Na3SbS3 [P213] by strained cells' stresses (r2SCAN) => longitudinal modulus, as AMSET was given it 42 GPa
platinum(II) iodide [#12], temperature: 300, carriers: electrons, doping: 19 by strained cells' stresses (r2SCAN+rVV10) => longitudinal modulus, as AMSET was given it 31 GPa
KNa2Cu3As2 [R-3m], temperature: 600, bands: hse06, carriers: electrons, doping: 20 by strained cells' stresses (r2SCAN) => longitudinal modulus, as AMSET was given it 65 GPa
TlScTe₂ [#166], temperature: 600, bands: hse06, carriers: electrons, doping: 19 by strained cells' stresses (r2SCAN+rVV10) => longitudinal modulus, as AMSET was given it 71 GPa
ZnBeI4 [I-4], temperature: 300, bands: hse06, carriers: holes, doping: 19 by strained cells' stresses (r2SCAN+rVV10) => longitudinal modulus, as AMSET was given it 29 GPa
Li₂MgS₂ [#164], temperature: 300, bands: hse06, carriers: holes, doping: 19 by strained cells' stresses (r2SCAN) => longitudinal modulus, as AMSET was given it 107 GPa
KY₂CuS₄ [#63], temperature: 300, bands: hse06, carriers: holes, doping: 19 by strained cells' stresses (r2SCAN) => longitudinal modulus, as AMSET was given it 104 GPa
Li₂CoRhS₄ [#164], temperature: 300, bands: hse06, carriers: holes, doping: 19 by strained cells' stresses (r2SCAN) => longitudinal modulus, as AMSET was given it 140 GPa
wurtzite ZnS [P63mc], temperature: 300, bands: hse06, carriers: holes, doping: 19 by strained cells' stresses (r2SCAN) => longitudinal modulus, as AMSET was given it 125 GPa